Simulation summary

## C2H4O2SSe (space group Pc), 4.5 GPa
RS-DDH results
calculated lowest direct band-gap energy E_dir: 5.247 eV

## CaMgMo2N6 (space group P1)
HSE06@PBE results
calculated lowest direct band-gap energy E_dir: 1.122 eV

## Ag2GeS2Te (space group Imm2)
HSE06 results
calculated lowest direct band-gap energy E_dir: 1.047 eV

## Pb4Sn2Se5Te (space group P3m1), at 4 GPa
r2SCAN results
remark: doubtful: the gap is so narrow that the bands may be crossed or inverted
calculated lowest direct band-gap energy E_dir: 0.099 eV

## Al7PSb6 (space group I-4m2), +1.5% uniaxial strain along [100]
WC results
calculated lowest direct band-gap energy E_dir: 0.724 eV

## SrIn2CdCl6 (space group R3)
HSE06 results
calculated lowest direct band-gap energy E_dir: 4.471 eV
direction-averaged hole mass mh (harmonic mean): 4.648 m0

## ordered BiGaTe1.5S1.5 (space group Pm), same cell size and shape as Bi2In2Te3S3
sX-LDA results
calculated lowest direct band-gap energy E_dir: 0.670 eV

## HfS2 (space group Pa-3)
r²SCAN+D3(BJ) results
calculated lowest direct band-gap energy E_dir: 0.975 eV

## ordered Zn0.2Hg0.8S0.8Se0.2 (space group P1), same cell size and shape as ZnCd4S4Se
r2SCAN results
calculated lowest direct band-gap energy E_dir: 0.159 eV

## Tl2GeClBr5 (space group I4mm)
CAM-B3LYP results
calculated lowest direct band-gap energy E_dir: 4.683 eV

## WRuNiSi3 (space group R3m)
LAK results
calculated lowest direct band-gap energy E_dir: 0.554 eV

## Cu6PbWS8 (space group F-43m)
CAM-B3LYP results
calculated lowest direct band-gap energy E_dir: 3.070 eV